Computed values

- fluorine substituting for oxygen in amorphous InGaZnO₄ with a low density of 5.24 g/cm³, at an O site originally bonded to Ga at 1.86 Å, Ga at 1.90 Å, Zn at 2.03 Å, Zn at 2.27 Å: HSE06 (remark: a learned potential made the glass; not checked against measurements; one site in one model; includes a lasting rearrangement of the glass) Fermi level, counted upwards from the conduction band minimum, at which the ion takes two electrons and parts into a neutral O vacancy and a distant ion (charge +1) 0.58 eV